Simulation summary

Crystal, Space group, Case, Theory, Remark, Result, observed
α-SnO, P4/nmm, "sheet, 3 layers", PBE+D3(BJ), -, ⟨d_NN⟩ 2.247 Å; thickness excluding van der Waals radii 11.91 Å; mean layer spacing 4.782 Å, -
V6GaSi, Pm-3, "arsenic atom occupying a silicon lattice site (As_Si), 1 in 4", PBE, -, maximum site-projected spin moment 0.140 μB, -
Ga4P2AsSb, R3m, "tin atom occupying an antimony lattice site (Sn_Sb), 1 in 4", PBEsol, "doubtful: the moment doesn't fit the electron count, so bands are partly filled on this k-mesh", net spin magnetization integrated over the cell 0.628 μB; maximum site-projected spin moment 0.155 μB, -
palladium ditelluride, Pa-3, -, PBE, doubtful, theoretical electronic gap between occupied and empty levels 0.091 eV, -
wurtzite gallium arsenide, -, "(10-10) slab, 13.7 Å film", HSE06@PBE, -, IP 5.18 eV, GaAs (F-43m): ionisation energy = 5.56 eV
AuAg9InSn, P4mm, "neutral silver vacancy (V_Ag) (next to 8 Ag and 4 Au), 24-atom cell, from the pure elements", PBEsol, -, formation enthalpy 0.88 eV, -
Li6AgZn, R-3m, -, r²SCAN, -, theoretical VBM–CBM gap 0.00 eV, -
Fe3Co2, I4/mmm, "(001) surface, 7.0 Å film", PBEsol, -, ⟨d_NN⟩ 2.398 Å; slab thickness between the outermost nuclei 5.514 Å; closest atom–atom distance 2.389 Å, -
fcc copper, -, "(111) slab, 16.5 Å film", PBE+D3, -, mean density of states in a window of roughly ±0.2 eV centred on E_F 0.300 states/eV per atom, -
sodium, Pm-3n, "(001) slab, 10.8 Å film", PET-OMAD-S (machine-learned potential), -, surface energy 0.23 J m-2, "Na (bcc, Im-3m): mean surface energy = 0.273 J/m² (polycrystal, ultrasonic measurement)"
TaNbCN, R3m, "(11-20) surface, 9.4 Å film", PBE, -, mean density of states in a window of roughly ±0.2 eV centred on E_F 0.448 states/eV per atom, -
silicon-I, -, "substitutional phosphorus (P_Si), 3.12% P", r²SCAN, -, theoretical maximum gap around the Fermi energy 0.761 eV; theoretical electronic gap between occupied and empty levels 0.000 eV, "undoped Si (diamond structure, Fd-3m): band gap = 1.1 eV (0 K)"
Ga3PAs2, Imm2, "(100) slab, 4.0 Å film", r2SCAN+D3(BJ)-ATM, -, theoretical VBM–CBM gap 1.98 eV, -
ordered GaSe0.5S0.5, C2/m, -, HSE06@PBE, -, theoretical VBM–CBM gap 2.01 eV, -
NbTaTi2Si4, Pmmm, "neutral Ta vacancy, 32-atom cell, from the pure elements", WC, doubtful: it includes the strain energy of another functional's geometry, formation enthalpy 2.00 eV, -
palladium tetrafluoride, I41md, "(100) slab, 6.6 Å film", PET-OMAD-S (machine-learned potential), -, surface energy 0.65 J m-2, -